{"compound": "LaTaN₃", "space_group": "P2₁/c", "system": "gap: G0W0", "method": "r2SCAN with the gap of G0W0@r2SCAN, with independent particles", "largest principal static electronic refractive index n(0)": 3.13, "single-oscillator energy E0 [eV]": 4.3}
{"compound": "Mg₄AuSn", "space_group": "Pnma", "method": "r2SCAN", "transport spin polarization (negative if minority spins dominate) [%]": 0.00, "ωp,min over all directions [eV]": 3.77, "maximum directional plasma frequency ωp,max [eV]": 5.90, "resistivity–mean free path product [10⁻¹⁶ Ω m²]": 17.7, "(ρλ)_min (best transport axis) [10⁻¹⁶ Ω m²]": 12.6, "resistivity–mean free path product along the least favorable axis [10⁻¹⁶ Ω m²]": 23.2}
{"compound": "ZnGa₃ON₃", "space_group": "P1", "method": "r2SCAN", "G-modulus [GPa]": 91, "tensile modulus [GPa]": 235}
{"compound": "AlSi₃C₃N", "space_group": "Pm", "method": "at 0 K, r2SCAN", "max. clamped EO coefficient rij [pm/V]": 0.87, "max. n³r^S/ε (ε parallel to the field) [pm/V]": 1.22, "constant-strain EO figure of merit n³r in the most favorable direction [pm/V]": 13.2}
{"compound": "Sr₂SnO₄", "space_group": "Pbam", "method": "r2SCAN", "volumetric mass density [g/cm³]": 5.73, "energy above the convex hull of competing phases [meV per atom]": 36, "cohesive energy per atom [eV atom⁻¹]": 5.21}
{"compound": "Ca₂AlF₇", "space_group": "Pnma", "method": "r2SCAN, of the electrons alone, at long wavelengths", "n_max − n_min": 0.019, "real part of the refractive index": 1.439}
{"compound": "(001)-oriented La₃Ge₂Cl surface", "space_group": "Immm", "method": "r2SCAN", "E_surf [J/m^2]": 0.8}
{"compound": "GaSI", "space_group": "Pca2₁", "method": "r2SCAN+rVV10", "K0 [GPa]": 17}
{"compound": "SrWN₃", "space_group": "P2₁/c", "method": "r2SCAN", "clamped-ion permittivity ε∞ computed with the r2SCAN functional": 5.72}
{"compound": "Cd₂BeTe₃", "space_group": "Cc", "method": "r2SCAN+rVV10", "G-modulus [GPa]": 20, "tensile modulus [GPa]": 52}
{"compound": "Li2WS4", "space_group": "P-42m", "method": "a thermal average over PBEsol's bands (fitted to HSE06's, with spin-orbit coupling)", "m*_cond (electrons, HSE06 bands) [mₑ]": 1.306}
{"compound": "franklinite (ZnFe₂O₄)", "system": "(311) face", "method": "r2SCAN+U", "remark": "may be polar", "E_surf [J/m^2]": 1.4}
{"compound": "Rb₂SnAs₂", "space_group": "Ibam", "method": "Boltzmann equation in r2SCAN+rVV10", "proportion of κL due to wave-like phonon tunnelling at room temperature (Boltzmann equation, r2SCAN) [%]": 12.37, "κL anisotropy (max/min) at room temperature from the r²SCAN phonon BTE": 2.34, "r2SCAN BTE phonon thermal conductivity κph in the direction of poorest heat conduction at room temperature [W/mK]": 0.58, "average frequency-normalised phonon linewidth at room temperature (Boltzmann transport, r2SCAN) [%]": 3.83, "isotropically averaged lattice contribution to the thermal conductivity at room temperature (vdW-corrected r2SCAN) [W/mK]": 0.87}
{"compound": "ZnIn₂O₄", "space_group": "P4₁22", "method": "r2SCAN", "magnetic moment per atom [Bohr magnetons per atom]": 0.0}
{"compound": "CuIn₂Se₄", "space_group": "I4̄", "method": "isotropic Eliashberg theory in r2SCAN", "isotropic Eliashberg Tc (r2SCAN) [K]": 0.0}
{"compound": "(120)-oriented Ba₂Zn₃In₅ surface", "space_group": "Ibam", "method": "r2SCAN", "E_surf [J/m^2]": 0.7}
{"compound": "CuTaO₃", "space_group": "R3̄c", "system": "temperature: 300, mass of: Cu, mass: 7.0", "method": "Boltzmann equation in r2SCAN, with Cu's mass set to 7", "r2SCAN Boltzmann-transport lattice thermal conductivity κ_lat at room temperature, averaged over x, y and z, with the mass of one element artificially changed [W/mK]": 6.35, "largest principal value of the r2SCAN BTE lattice thermal conductivity tensor at room temperature with the mass of one element artificially altered [W/mK]": 6.97, "κ_lat along the lowest-conductivity axis (T = 300 K, BTE, r²SCAN, mass of one atomic species changed) [W/mK]": 6.04, "lattice thermal conductivity anisotropy κ_max/κ_min at room temperature with one element's mass changed (BTE, r2SCAN)": 1.15, "κ_lat (avg., isotopically pure, 300 K, r2SCAN-BTE, mass of one element modified) [W/mK]": 6.35, "average phonon linewidth-to-frequency ratio at room temperature from the r2SCAN Boltzmann transport equation with the mass of one element modified [%]": 4.98}
{"compound": "Li2CaSiS4", "space_group": "I-42m", "method": "r2SCAN", "theoretical smallest direct gap [eV]": 3.09}
{"compound": "BaTi₆O₁₃", "space_group": "P1̄", "method": "r2SCANh", "low-frequency dielectric constant": 44}
{"compound": "MgBi₂", "space_group": "Fd3̄m", "method": "r2SCAN+rVV10", "volumetric mass density [g/cm³]": 7.60, "energy above the convex hull of competing phases [meV per atom]": 513, "cohesive energy per atom [eV atom⁻¹]": 1.96, "density of states at the Fermi level [per eV per atom]": 0.91}
{"compound": "Lu₂MoO₆", "space_group": "C2/c", "method": "an optimally tuned hybrid (PBE-based)", "tuned short-range exact-exchange mixing parameter [%]": 29.2, "quadratic spread of the Wannier function used to tune the functional [Å²]": 1.16}
{"compound": "Li₂MgGeTe₄", "space_group": "I4̄", "method": "r2SCAN+rVV10", "lattice thermal conductivity along the a axis at room temperature from the Boltzmann transport equation with r2SCAN [W/mK]": 2.72, "b-axis κl at room temperature obtained by solving the BTE with the r²SCAN functional [W/mK]": 2.72, "κL along c at room temperature (r2SCAN-BTE) [W/mK]": 3.01, "thermal-conductivity-weighted median phonon mean free path at room temperature from r2SCAN BTE calculations [nm]": 51.2, "κL (avg., isotopically pure, 300 K, r2SCAN-BTE) [W/mK]": 2.87, "Γ_4ph/Γ_total of heat-carrying phonons at room temperature (r2SCAN, BTE) [%]": 17.4}
{"compound": "Sc2CSb", "space_group": "P63/mmc", "method": "G0W0@r2SCAN", "excited-electron lifetime at 2 eV from one-shot GW [fs]": 7.1, "electron IMFP at 2 eV (G0W0) [nm]": 2.0, "electron IMFP at 5 eV (G0W0) [nm]": 0.4, "τh at 2 eV (G₀W₀) [fs]": 15.7, "inelastic scattering length of holes at 2 eV in the G0W0 approximation [nm]": 3.9}
{"compound": "Sc₅HfN₆", "space_group": "C2/m", "method": "r2SCAN", "ω_log [meV]": 48.5, "r2SCAN product λ⟨ω²⟩ of EPC constant and mean square phonon frequency [meV²]": 645}